Computed values

Compound & Symmetry & System & Theory & Near-Fermi-level density of states (DOS, window half-width ≈ 0.2 eV) [states/eV per atom] \\
\hline
NbTa$_2$ & I4/mmm, no. 139 & (100) slab, 11.5 Å film & PBEsol & 1.167 \\
Ti3CuGa3 & C2/m & (001) surface, 13.4 Å film & r2SCAN & 0.682 \\
Sc4AgZn2Al & R-3m & (10-10) surface, 5.5 Å film & r2SCAN & 0.921 \\
O3-NaTiS2 & R-3m & (11-20) surface, 13.9 Å film & BEEF-vdW & 0.523 \\
AgNi$_4$S$_8$ & F$\bar{4}$3m, no. 216 & (001) slab, 14.4 Å film & r2SCAN & 0.409 \\
Zr3InC & C2/m & - & r2SCAN & 0.406 \\
Au$_3$Zr$_2$Mg & - & (101) slab, about 12 Å thick ({301} on the underlying tetragonal axes) & BLYP & 0.821 \\
ZnRh$_3$Hf$_4$ & I4/mmm, no. 139 & (100) slab, 4.6 Å film & r2SCAN & 0.835 \\
Mg$_2$Ge & P$\bar{6}$2m, no. 189 & - & r2SCAN+SOC & 0.178 \\
CuAu$_3$ & - & (0001) slab, about 12 Å thick ({0001} on the underlying hexagonal axes), with Pd for the outermost Au & PBEsol & 0.438 \\
Y3CuGa2Al3 & P-62m & (10-10) surface, 6.0 Å film & PBEsol & 0.818 \\
HfMoN2 & Pnma & (100) surface, 10.9 Å film & r2SCAN & 0.322 \\